| formula | space group | system | theory | remark | CBM effective mass [m_e] |
|---|---|---|---|---|---|
| trigonal K5RbP2 | P3m1, no. 156 | - | r²SCAN | - | 0.18 |
| orthorhombic Al2InAsSb2 | Imm2, no. 44 | - | r²SCAN | doubtful | 0.09 |
| Cu2SiSeTe2 | Cmc21 | - | PBEsol | doubtful: the gap is so narrow that the bands may be inverted | 0.39 |
| triclinic Ga2CdZnCu2S6 | P1, no. 1 | - | PBEsol | - | 0.11 |
| rhombohedral titanium(II) chloride | R3m, no. 160 | 2D slab, 1 layer | r2SCAN+D3(BJ) | - | 1.87 |
| monoclinic Bi4SiGeO10 | Cm, no. 8 | - | SCAN | doubtful | 0.58 |
| ScSeCl | Pmmn | sheet, 1 layer | rVV10 | doubtful: two programs disagree under rVV10 | 3.54 |
| monoclinic Sr3BaN2FBr | P2/m, no. 10 | - | r²SCAN | doubtful | 0.59 |